compound, space group, functional, remark, magnetization M [μB/atom]
B2 Ga2 Li2 O7, No. 11, HSE, -, 0.00
Ni2 Pt1 Rh1 Zn4, No. 139, r²SCAN, -, 0.00
Fe2 Mn5 S8, No. 38, r²SCAN+rVV10, -, 0.33
Lu1 Nb1 O4, No. 13, r²SCAN, -, 0.00
Fe8 Mo2 Nb2 Y1, No. 191, r²SCAN, the magnetic order is undecided, 0.00
Al3 Li1 Ni2, No. 164, GGA-PBE, -, 0.00
Be1 C2 Sc1, No. 129, r²SCAN, -, 0.00
orthorhombic ZnGeN2, Pna21, HSE, -, 0.00
Au1 H5 K2 Na1, No. 140, r²SCAN, -, 0.00
Cl6 Mg1 Mn1, No. 148, GGA-PBE, -, 0.00
LiMnGaAs2, P-4m2, r²SCAN, -, 0.00
Ga1 V1, No. 51, r²SCAN, -, 0.00
BaCaSiO4, P3, r²SCAN, -, 0.00
KVOF3, Cmc21, r²SCAN+rVV10, -, 0.00
Cs2 O4 Si1 Zn1, No. 82, r²SCANh, -, 0.00
Fe1 K1 Li1 S2, No. 8, r²SCAN, -, 0.00
ScFeGa4Al, P4/mmm, r²SCAN, -, 0.00
Al2 P3 Rb1 Zn1, No. 131, r²SCAN, -, 0.00
Br6 Ho1 Li3, No. 12, r²SCAN+rVV10, 4f moments left out, 0.00
Be2 C2 Ta1, No. 164, r²SCAN, -, 0.00
RuSb, Pnma, r²SCAN, -, 0.00
Au3 Cs4 F13, No. 5, GGA-PBEsol, -, 0.00
K1 O4 Pt2, No. 88, r²SCAN, the magnetic order is undecided, 0.06
C1 F1 N1 Si2, No. 29, r²SCAN+rVV10, -, 0.00
Ba2CaB6O12, R-3m, r²SCAN, -, 0.00
Ba2BiInSe5, Cmc21, r²SCAN+rVV10, -, 0.00
Sm8Ag31In9, R3m, r²SCAN, 4f moments left out, 0.00
Ag5PS4Cl2, Amm2, GGA-PBE, -, 0.00
Cs2HgI4, P21, GGA-PBE, -, 0.00
Al2 Ni9 O12, No. 12, r²SCAN+U, -, 0.00
Ba2MnScO5, Pmc21, r²SCAN+U, -, 0.00
Tl4Mg2FeCl11, Amm2, r²SCAN+U+rVV10, -, 0.00